{"formula": "NiZrSi2", "sg": "Pmn21", "case": "(100) face, 9.7 Å film", "xc": "GGA-PBE", "workfunction [eV]": 4.1}
{"formula": "TaNbSe2Te2", "case": "sheet", "xc": "PBE+rVV10L", "remark": "doubtful", "workfunction [eV]": 5.1}
{"formula": "W2Ti", "sg": "P-3m1", "case": "(0001) face, 16.5 Å film", "xc": "DFT-LDA", "workfunction [eV]": 3.8}
{"formula": "IrPtSi2", "sg": "P21/m", "case": "(010) surface, 7.1 Å film", "xc": "GGA-PBEsol", "workfunction [eV]": 4.9}
{"formula": "TaHfSe4", "sg": "P2/m", "case": "two-dimensional structure, 2 layers", "xc": "PBE+D3(BJ)", "workfunction [eV]": 4.8}
{"formula": "hcp Fe", "case": "(10-10) face, 17.0 Å film", "xc": "GGA-PBE", "remark": "doubtful", "workfunction [eV]": 4.8, "experimental value": "Fe (Im-3m): work function = 4.81 eV"}
{"formula": "Ni2KSe2", "sg": "I4/mmm", "case": "(100) face, 7.8 Å film", "xc": "GGA-PBEsol", "workfunction [eV]": 3.8}
{"formula": "NiPd2RuGe2", "sg": "P4/nmm", "case": "(100) face, 5.5 Å film", "xc": "GGA-PBEsol", "workfunction [eV]": 4.7}
{"formula": "Mo2Ti2CN", "sg": "I-4m2", "case": "(100) face, 4.2 Å film", "xc": "RPBE", "workfunction [eV]": 3.3}
{"formula": "CuNi3", "sg": "Pm-3m", "case": "(111) surface, 6.0 Å film", "xc": "GGA-PBE", "workfunction [eV]": 5.0}
{"formula": "hexagonal MoSi2", "case": "(0001) face, 10.9 Å film", "xc": "r²SCAN", "workfunction [eV]": 4.1, "experimental value": "MoSi2 (I4/mmm): work function = 4.73 eV"}
{"formula": "Al3Zr", "case": "film with its surfaces parallel to the (100) planes, about 8 Å thick, with Co for the outermost Al", "xc": "GGA-PBE", "workfunction [eV]": 3.9}
{"formula": "zeta-Fe2N-type W2C", "case": "(010) face, 12.1 Å film", "xc": "RPBE", "workfunction [eV]": 3.8, "experimental value": "W2C (phase not stated): work function = 4.58 eV (Richardson value, A = 190 A/cm2K2, thermionic emission)"}
{"formula": "NbGeSb", "sg": "P4/nmm", "case": "(100) surface, 9.2 Å film", "xc": "GGA-PBE", "workfunction [eV]": 4.4}
{"formula": "RuBiO3", "sg": "R3c", "case": "(11-20) face, 5.8 Å film", "xc": "r²SCAN", "workfunction [eV]": 4.4}
{"formula": "Ga", "sg": "R-3m", "case": "(0001) face, 12.3 Å film", "xc": "r²SCAN", "workfunction [eV]": 4.6, "experimental value": "Ga (Cmce): work function = 4.2 eV (metallic)"}
{"formula": "Sb2Te3", "sg": "Immm", "case": "(100) face, 8.6 Å film", "xc": "GGA-PBE", "remark": "doubtful: the cells may differ in a second way, such as a distortion that only some of them made, so their differences needn't come from the stated change", "workfunction [eV]": 4.3, "experimental value": "Sb2Te3 (R-3m): work function = 4.45 eV (bulk material)"}
{"formula": "NiMgO2", "sg": "R-3m", "case": "(11-20) face, 7.4 Å film", "xc": "GGA-PBE", "workfunction [eV]": 3.6}
{"formula": "CoIrSi2", "sg": "P21", "case": "(001) face, 13.9 Å film", "xc": "GGA-PBE", "workfunction [eV]": 4.7}
{"formula": "GaW4S8", "sg": "F-43m", "case": "(001) face, 14.7 Å film", "xc": "PW91", "workfunction [eV]": 4.7}
{"formula": "Al3Pt2Nb", "sg": "Pmc21", "case": "(110) face, 3.7 Å film", "xc": "r²SCAN", "workfunction [eV]": 4.2}
{"formula": "Sn5Ba", "sg": "P6/mmm", "case": "(11-20) face, 8.0 Å film", "xc": "GGA-PBEsol", "workfunction [eV]": 3.7}
{"formula": "WGe2", "sg": "I4/mmm", "case": "(100) face, 5.0 Å film", "xc": "r²SCAN", "workfunction [eV]": 4.8}
{"formula": "Mo2W2STe7", "sg": "Pm", "case": "two-dimensional structure, 2 layers", "xc": "PBE+D3(BJ)", "remark": "doubtful", "workfunction [eV]": 4.4}
{"formula": "FeB-type TiSi", "sg": "Pnma", "case": "(100) face, 9.7 Å film", "xc": "BLYP", "workfunction [eV]": 2.5}
{"formula": "Mo2W5", "sg": "Fmmm", "case": "(100) face, 6.3 Å film", "xc": "r²SCAN", "remark": "doubtful: the cells may differ in a second way, such as a distortion that only some of them made, so their differences needn't come from the stated change", "workfunction [eV]": 4.2}
{"formula": "RuAg", "sg": "P-6m2", "case": "(11-20) face, 5.4 Å film", "xc": "r²SCAN", "workfunction [eV]": 4.5}
{"formula": "HfTe2", "sg": "P-3m1", "case": "two-dimensional structure, 2 layers", "xc": "DFT-LDA", "workfunction [eV]": 5.0}
{"formula": "MnP-type PdGe", "sg": "Pnma", "case": "(010) surface, 5.4 Å film", "xc": "GGA-PBE", "workfunction [eV]": 4.4}
{"formula": "lautite (CuAsS)", "case": "(010) face, 7.5 Å film", "xc": "PBE+D3(BJ)", "workfunction [eV]": 5.0}
{"formula": "NbTiSi2", "sg": "Cmmm", "case": "(010) face, 4.5 Å film", "xc": "WC", "workfunction [eV]": 3.5}
{"formula": "Sb", "case": "film with its surfaces parallel to the (0001) planes, about 15 Å thick, with Bi for the outermost Sb", "xc": "HSEsol", "remark": "doubtful: the step to a band edge, which was taken from another method's bands, may not hold here", "workfunction [eV]": 4.0}